DFT results

Q: What does r²SCANh give for Hg2GeSe4 in I-4?
A: The formation energy from the elements is -0.32 eV/atom.

Task: estimate the r²SCAN result for Pt$_5$B$_2$ in No. 12.
Answer: median-to-maximum ratio of the plasma frequencies along the three principal axes 0.94, solar-weighted absorptance of a planar surface 34 %, T$_{vis}$ (daylight, 10 nm thick film) 30 %, localized surface plasmon resonance quality factor −ε$_1$/ε$_2$ at 633 nm 0.50, reflectivity R(λ = 633 nm) 61 % and difference in %R between polarizations (λ = 633 nm) 14 points

Q: What does HSE06 give for Ba$_2$ZnSb$_2$ in No. 72 (temperature: 300)?
A: The κ$_L$ along c at 300 K (HSE06, phonon BTE) is 1.55 W m-1 K-1.

Q: What does perturbation theory (r²SCAN) give for kyawthuite (BiSbO$_4$)?
A: The high-frequency dielectric constant ε$_∞$ used in the AMSET calculation is 5.0.